Within MACE-MPA-0 (machine-learned potential), Li₂RuO₃ [C2/c] (C2 site ordering, fraction of unlike pairs = 56%) is found to have an E_f of -1.62 eV/atom.
Lu3Co2Zn [P4/mmm] was studied in WC (remark: doubtful: it includes the strain energy of another functional's geometry), where its E_f equals -0.27 eV/atom.
RaCaScBiO₆ [F4̄3m] was studied in DFT-HSE06, where its E_f equals -2.38 eV/atom.
Within DFT-HSE06, Ni₅CoPd₃Pt [Pmm2] (remark: doubtful: the cell isn't fully relaxed) is found to have an E_f of -0.21 eV/atom.
Within DFT (LDA), C₈H₉IN₂O₃ [P1̄] (remark: doubtful: it includes the strain energy of another functional's geometry) is found to have an E_f of -0.47 eV/atom.
Mo2GaC [C2/m] was studied in MACE-MPA-0 (machine-learned potential), where its E_f equals -0.11 eV/atom.
SnMo₂Se₄Te₂ [Cm] was studied in BEEF-vdW (remark: doubtful: it includes the strain energy of another functional's geometry), where its E_f equals -0.24 eV/atom.
Within DFT-HSE06, Al₃W₃Mo₂ [Cmm2] is found to have an E_f of -0.02 eV/atom.